DFT results

crystal	system	functional	remark	C 1s BE shift from C with 4 bonded H neighbors in CH₄ vapor (WF of the adsorbate-free surface added) [eV]
pristine Ru(0001)	C atom (bonded to H and 2 C, and to Ru of the surface; C-C 1.44 to 1.46 Å, C-surface Ru 2.24 Å) of intact adsorbed Ru(acac)3, coverage 0.63 × 10¹⁴ cm⁻²	RPBE ΔSCF on r²SCAN+rVV10 geometries	not checked against measurements; partly dissociated, with a bond stretched by over 18%	-1.71